According to ωB97M-V/SMD//B3LYP-D4, the first intermediate in the aqueous oxidation of the Ga-P bond of Ga(OH)2(H2O)-PH2 (a cluster model of GaP) by H2O2 with H3O⁺ (3 further explicit waters, etchant at 1 mol/L, its parts already together, multistep oxidation; at this point: with the bond whole and no new group other than water on the metal) has a Ga-P Wiberg bond order (bond to the leaving group) of 0.67, an intrinsic atomic orbital charge on the central Ga of 1.18 e and an intrinsic atomic orbital charge on the leaving P of 0.32 e.